Computed values

Q: What does PBEsol give for Rb2Ag2SiGeO6 in C2?
A: The electron effective mass m* is 0.42 m_e.

Task: estimate the PBEsol result for PtIrSi in F-43m (remark: doubtful: it includes the strain energy of another functional's geometry).
Answer: E_form -0.7 eV/atom

Q: What does PBEsol give for Pb3ZrSn2O9 in P4mm?
A: The directional harmonic mean hole mass ⟨1/m_h*⟩⁻¹ is 0.974 m_e.

Task: estimate the MS2 result for WTi2SnS8 in C2/m.
Answer: density of electronic states g(E) within roughly 0.4 eV on either side of the Fermi level 0.365 states/eV per atom